{"compound": "a-In-Al-Zn-O (In:Al:Zn = 3:1:2) containing an H_i defect", "system": "realization no. 5 of the 154-atom cell, electron chemical potential at the CBM, atomic reference ½H2", "method": "HSE06 (relaxed in HSE06)", "remark": "a learned potential made the glass; the activation energy is too high, to judge by measurements on In-Ga-Zn oxides", "sum of the lowest formation energy and the long-range migration barrier, charge +1 [eV]": 0.36}
{"compound": "interstitial H in amorphous In-Ga-Mg oxide (In:Ga:Mg = 1:1:1)", "system": "154-atom sample no. 6, Fermi level at the conduction band minimum, against ½H2", "method": "DD-PBE0", "remark": "a learned potential made the glass; the activation energy is too high, to judge by measurements on In-Ga-Zn oxides", "sum of the lowest formation energy and the long-range migration barrier, charge +1 [eV]": 1.15}
{"compound": "interstitial H in amorphous Sn-Zn-O with an Sn/Zn atomic ratio of 1/2", "system": "realization no. 4 of the 154-atom cell, electron chemical potential at the CBM, atomic reference ½H2", "method": "DD-PBE0", "remark": "a learned potential made the glass; the activation energy is too high, to judge by measurements on In-Ga-Zn oxides", "sum of the lowest formation energy and the long-range migration barrier, charge +1 [eV]": 0.32}
{"compound": "a-In-Sn-Zn-O (In:Sn:Zn = 4:1:1) containing an H_i defect", "system": "realization no. 2 of the 150-atom cell, electron chemical potential at the CBM, atomic reference ½H2", "method": "hybrid DFT (HSE06)", "remark": "a learned potential made the glass; the activation energy is too high, to judge by measurements on In-Ga-Zn oxides", "sum of the lowest formation energy and the long-range migration barrier, charge +1 [eV]": -0.41}
{"compound": "interstitial H in amorphous In-Hf-O with an In/Hf atomic ratio of 5/1", "system": "realization no. 6 of the 155-atom cell, electron chemical potential at the CBM, atomic reference ½H2", "method": "HSE06 (relaxed in HSE06)", "remark": "a learned potential made the glass; the activation energy is too high, to judge by measurements on In-Ga-Zn oxides", "sum of the lowest formation energy and the long-range migration barrier, charge +1 [eV]": 0.29}
{"compound": "interstitial H in amorphous In-W oxide (In:W = 5:1)", "system": "165-atom sample no. 1, Fermi level at the conduction band minimum, against ½H2", "method": "HSE06 (relaxed in HSE06)", "remark": "a learned potential made the glass; the activation energy is too high, to judge by measurements on In-Ga-Zn oxides", "sum of the lowest formation energy and the long-range migration barrier, charge +1 [eV]": 0.44}
{"compound": "a-In-Hf-Zn-O (In:Hf:Zn = 3:1:2) containing an H_i defect", "system": "realization no. 5 of the 145-atom cell, electron chemical potential at the CBM, atomic reference ½H2", "method": "hybrid DFT (HSE06)", "remark": "a learned potential made the glass; the activation energy is too high, to judge by measurements on In-Ga-Zn oxides", "sum of the lowest formation energy and the long-range migration barrier, charge +1 [eV]": 0.55}
{"compound": "interstitial H in amorphous In-Sn-O with an In/Sn atomic ratio of 5/1", "system": "realization no. 6 of the 155-atom cell, electron chemical potential at the CBM, atomic reference ½H2", "method": "hybrid DFT (HSE06)", "remark": "a learned potential made the glass; the activation energy is too high, to judge by measurements on In-Ga-Zn oxides", "sum of the lowest formation energy and the long-range migration barrier, charge +1 [eV]": -0.48}
{"compound": "interstitial H in amorphous In-Ga-Zn oxide (In:Ga:Zn = 1:1:4)", "system": "156-atom sample no. 5, Fermi level at the conduction band minimum, against ½H2", "method": "hybrid DFT (HSE06)", "remark": "a learned potential made the glass; the activation energy is too high, to judge by measurements", "sum of the lowest formation energy and the long-range migration barrier, charge +1 [eV]": 0.36}
{"compound": "interstitial H in amorphous In-Si-O with an In/Si atomic ratio of 14/1", "system": "realization no. 1 of the 152-atom cell, electron chemical potential at the CBM, atomic reference ½H2", "method": "DD-PBE0", "remark": "a learned potential made the glass; the activation energy is too high, to judge by measurements on In-Ga-Zn oxides", "sum of the lowest formation energy and the long-range migration barrier, charge +1 [eV]": 0.15}
{"compound": "interstitial H in amorphous In-Ga-Zn oxide (In:Ga:Zn = 2:2:1)", "system": "168-atom sample no. 8, Fermi level at the conduction band minimum, against ½H2", "method": "DFT (r2SCAN)", "remark": "a learned potential made the glass; the activation energy is too high, to judge by measurements", "sum of the lowest formation energy and the long-range migration barrier, charge +1 [eV]": -0.05}
{"compound": "interstitial H in amorphous In2O3 (in cells of 150 atoms)", "system": "realization no. 5 of the 150-atom cell, electron chemical potential at the CBM, atomic reference ½H2", "method": "HSE06 (relaxed in HSE06)", "remark": "a learned potential made the glass; the activation energy is too high, to judge by measurements on In-Ga-Zn oxides", "sum of the lowest formation energy and the long-range migration barrier, charge +1 [eV]": -0.24}